DFT results

A sheet of niobium oxide diiodide was studied in HSE06 hybrid DFT, where its IP equals 5.91 eV. A sheet of boron antimonide (biaxially strained in plane by -1%) was studied in DFT-LDA, where its IP equals 4.65 eV. A sheet of molybdenum ditelluride was studied in GGA-PBEsol, where its IP equals 4.94 eV. Within PBE+D3, a sheet of Bi3SbS3Te3 (biaxially strained in plane by -1%) (remark: doubtful) is found to have an IP of 5.42 eV. A sheet of HfTiSe4 (+4% uniaxial strain along a shortest lattice vector, other dimensions held) was studied in GGA-PBE, where its IP equals 5.34 eV. Within optB86b-vdW, a sheet of WMoS4 is found to have an IP of 5.98 eV. Within GGA-PBE, a sheet of germanium monoselenide (remark: doubtful) is found to have an IP of 6.06 eV. A sheet of Zr4Se4TeS3 was studied in r2SCAN meta-GGA (remark: doubtful), where its IP equals 5.81 eV. Within GGA-PBEsol, a sheet of GeTaVS6 is found to have an IP of 5.59 eV. Within PW91, a sheet of Hf3Se5Te (biaxially strained in plane by +2.4%) is found to have an IP of 5.45 eV. Within HSE06@PBE, a sheet of zirconium diselenide is found to have an IP of 5.94 eV. A sheet of Mo2S3Se (uniaxial strain of +1.5% parallel to the shortest primitive vector, no Poisson relaxation) was studied in r2SCAN meta-GGA (remark: doubtful), where its IP equals 5.69 eV.